According to rev-vdW-DF2, HfZrSe2Te2 (Pm) has a theoretical band gap Eg of 0.0 eV. At the SevenNet-0+D3(BJ) (machine-learned potential) level, a sheet of PbZrBr6 (P312) (2 layers) shows a cleavage energy of 0.2 J m⁻². At the PBE+D3(BJ) level, O substituting for Br in Cd2Cl3Br (P3m1) (1 in 4) shows a theoretical widest gap in the density of states around EF of 2.576 eV and a theoretical E_gap (HOMO-LUMO) of 0.290 eV. According to PBE, the orthorhombic ordered W0.5Mo0.5(010) surface (#65) (9.0 Å thick film) has a mean distance to the closest neighbouring atom of 2.681 Å, a vertical distance between the film's topmost and bottommost nuclei of 6.622 Å and a min. internuclear distance of 2.665 Å. According to PBEsol, tetragonal Hf3Ge2 (#127) has a formation energy from the elements of -0.8 eV/atom. At the PBEsol level, Sb substituting for Sn in SnMgO2 (P21/m) (1 in 8) shows a cell length a of 4.947 Å, a lattice constant b of 3.467 Å, a lattice parameter c of 7.519 Å, a mean dopant–neighbour distance over the 4 closest atoms of 2.099 Å and a relative change in volume per atom of -1.744 %. At the r2SCAN level, a 2D form of monoclinic ordered PdTe0.5Se1.5 (#4) (2 layers thick) (remark: doubtful) shows an electron affinity of 4.2 eV. At the PBE level, a substitutional platinum impurity at the iron site in monoclinic H2PbFe2As2O10 (#12) (25% Pt-doped) (remark: not the ground state) shows a M_tot per cell of 14 μB and a largest on-site spin moment of 3.709 μB.